{"formula": "TlNdS2", "sg": "R-3m", "xc": "r2SCAN+rVV10", "ρ [g/cm^3]": 6.20, "decomposition energy (negative if stable) [meV atom⁻¹]": -9}
{"formula": "AsBF₄Hg₃Te", "sg": "#156", "xc": "r2SCAN+rVV10", "ρ [g/cm^3]": 7.07, "decomposition energy (negative if stable) [meV atom⁻¹]": -63, "cohesion energy [eV/atom]": 3.39}
{"formula": "ScCuBe3Zn", "sg": "P-6m2", "xc": "r2SCAN", "ρ [g/cm^3]": 4.61, "decomposition energy (negative if stable) [meV atom⁻¹]": 39, "cohesion energy [eV/atom]": 3.68, "DOS at E_F [per eV per atom]": 0.34}
{"formula": "Ac₄BrO₈SbSi₂", "sg": "#11", "xc": "r2SCAN+rVV10", "ρ [g/cm^3]": 7.53, "decomposition energy (negative if stable) [meV atom⁻¹]": 8, "cohesion energy [eV/atom]": 6.53}
{"formula": "Hf₂N₂Po", "sg": "#15", "xc": "r2SCAN", "ρ [g/cm^3]": 10.29, "decomposition energy (negative if stable) [meV atom⁻¹]": 9, "cohesion energy [eV/atom]": 6.43}
{"formula": "HfSiTa", "sg": "#189", "xc": "r2SCAN", "ρ [g/cm^3]": 12.26, "decomposition energy (negative if stable) [meV atom⁻¹]": 100, "cohesion energy [eV/atom]": 6.97, "DOS at E_F [per eV per atom]": 0.89}
{"formula": "BiCsMg", "sg": "#63", "xc": "r2SCAN", "ρ [g/cm^3]": 4.99, "decomposition energy (negative if stable) [meV atom⁻¹]": 30, "cohesion energy [eV/atom]": 2.16}
{"formula": "Ir₃NbTi", "sg": "#107", "xc": "r2SCAN", "ρ [g/cm^3]": 15.68, "decomposition energy (negative if stable) [meV atom⁻¹]": 204, "cohesion energy [eV/atom]": 7.06, "DOS at E_F [per eV per atom]": 0.52}
{"formula": "Cu2Se", "sg": "C2/c", "xc": "r2SCAN", "ρ [g/cm^3]": 6.26, "decomposition energy (negative if stable) [meV atom⁻¹]": 140, "cohesion energy [eV/atom]": 3.46, "DOS at E_F [per eV per atom]": 0.02, "measured": "Cu2Se (phase not stated): cohesive energy = 3.34 eV per atom (heats of formation); Cu2Se (β, CaF2 type, Fm-3m): density = 6.75 g/cm³"}
{"formula": "BeHfTe", "sg": "P-3m1", "xc": "r2SCAN+rVV10", "ρ [g/cm^3]": 8.51, "decomposition energy (negative if stable) [meV atom⁻¹]": 197, "cohesion energy [eV/atom]": 4.82, "DOS at E_F [per eV per atom]": 0.58}
{"formula": "CaNi10Zn19", "sg": "P4/m", "xc": "r2SCAN", "ρ [g/cm^3]": 7.87, "cohesion energy [eV/atom]": 2.73, "DOS at E_F [per eV per atom]": 0.339}
{"formula": "As₁₅Ba₄Cs₄Cu₅Ni₁₁Si", "sg": "#1", "xc": "r2SCAN", "ρ [g/cm^3]": 6.03, "decomposition energy (negative if stable) [meV atom⁻¹]": 72, "cohesion energy [eV/atom]": 3.75, "DOS at E_F [per eV per atom]": 0.49}
{"formula": "Ba₄Bi₂NiSr", "sg": "#55", "xc": "PBEsol", "ρ [g/cm^3]": 6.09, "decomposition energy (negative if stable) [meV atom⁻¹]": 62, "DOS at E_F [per eV per atom]": 0.83}
{"formula": "Cs₂Li₆Sb₂Te", "sg": "#166", "xc": "r2SCAN+rVV10", "ρ [g/cm^3]": 3.60, "decomposition energy (negative if stable) [meV atom⁻¹]": 105, "cohesion energy [eV/atom]": 2.53}
{"formula": "hexagonal strontium nickelate", "sg": "#194", "xc": "r2SCAN+U", "ρ [g/cm^3]": 5.44}
{"formula": "manganese monouranate (MnUO₄)", "sg": "#65", "xc": "r2SCAN+U", "ρ [g/cm^3]": 7.54, "decomposition energy (negative if stable) [meV atom⁻¹]": -19, "measured": "MnUO4 (Imma): density = 7.38 g/cm³ (directly measured, about 2% below X-ray density)"}
{"formula": "Ca₂O₅SiSr", "sg": "#116", "xc": "r2SCAN", "ρ [g/cm^3]": 3.63, "decomposition energy (negative if stable) [meV atom⁻¹]": 37, "cohesion energy [eV/atom]": 6.01}
{"formula": "BCuIr₂", "sg": "#63", "xc": "r2SCAN", "ρ [g/cm^3]": 16.14, "decomposition energy (negative if stable) [meV atom⁻¹]": 25, "cohesion energy [eV/atom]": 6.20, "DOS at E_F [per eV per atom]": 0.61}
{"formula": "2H-CrS2", "sg": "P63/mmc", "xc": "r2SCAN+rVV10", "ρ [g/cm^3]": 3.79, "decomposition energy (negative if stable) [meV atom⁻¹]": 177, "cohesion energy [eV/atom]": 4.01}
{"formula": "B₈CdHgNbTlZr₄", "sg": "#157", "xc": "r2SCAN", "ρ [g/cm^3]": 8.15, "decomposition energy (negative if stable) [meV atom⁻¹]": 63, "cohesion energy [eV/atom]": 5.91, "DOS at E_F [per eV per atom]": 0.19}
{"formula": "GeO₆PdTe", "sg": "#149", "xc": "r2SCAN", "ρ [g/cm^3]": 6.50, "decomposition energy (negative if stable) [meV atom⁻¹]": 30, "cohesion energy [eV/atom]": 4.15}
{"formula": "Ca₇CrGa₁₆S₁₆Se₁₆", "sg": "#3", "xc": "r2SCANh", "ρ [g/cm^3]": 4.00, "decomposition energy (negative if stable) [meV atom⁻¹]": 42}
{"formula": "N₅Zr₄", "sg": "#63", "xc": "r2SCAN", "ρ [g/cm^3]": 6.36, "cohesion energy [eV/atom]": 7.01, "DOS at E_F [per eV per atom]": 0.104}
{"formula": "L10 RhV", "xc": "r2SCAN", "ρ [g/cm^3]": 9.53, "decomposition energy (negative if stable) [meV atom⁻¹]": 43, "cohesion energy [eV/atom]": 5.46, "DOS at E_F [per eV per atom]": 1.04}
{"formula": "Br₄Cl₅Mg", "sg": "#1", "xc": "r2SCAN+rVV10", "ρ [g/cm^3]": 3.27, "decomposition energy (negative if stable) [meV atom⁻¹]": 50, "cohesion energy [eV/atom]": 2.11}
{"formula": "InNbW3Se8", "sg": "P63/mmc", "xc": "r2SCAN", "ρ [g/cm^3]": 7.04, "decomposition energy (negative if stable) [meV atom⁻¹]": 39, "cohesion energy [eV/atom]": 4.73}
{"formula": "LiCr₄Rh(CO)₂₀(C₂HNF₂)₃(CN)F₂", "sg": "#1", "xc": "r2SCAN+rVV10", "ρ [g/cm^3]": 2.19, "decomposition energy (negative if stable) [meV atom⁻¹]": 535, "cohesion energy [eV/atom]": 5.44}
{"formula": "SbSeU", "sg": "#129", "xc": "r2SCAN", "ρ [g/cm^3]": 9.21, "decomposition energy (negative if stable) [meV atom⁻¹]": -93, "cohesion energy [eV/atom]": 4.73, "DOS at E_F [per eV per atom]": 0.59}
{"formula": "Cs₈Mo₃O₁₆Ta", "sg": "#2", "xc": "r2SCAN+U", "ρ [g/cm^3]": 4.50, "decomposition energy (negative if stable) [meV atom⁻¹]": 62}
{"formula": "ZnAl6SiP8", "sg": "P3m1", "xc": "r2SCAN", "ρ [g/cm^3]": 2.58, "decomposition energy (negative if stable) [meV atom⁻¹]": 44, "cohesion energy [eV/atom]": 4.04}
{"formula": "FO₅Sr₂TaZn", "sg": "#7", "xc": "r2SCAN", "ρ [g/cm^3]": 6.64, "decomposition energy (negative if stable) [meV atom⁻¹]": 62, "cohesion energy [eV/atom]": 5.85}
{"formula": "Zn3In3GaAs4Te3", "sg": "R3", "xc": "r2SCAN+rVV10", "ρ [g/cm^3]": 5.64, "decomposition energy (negative if stable) [meV atom⁻¹]": 38, "cohesion energy [eV/atom]": 2.96}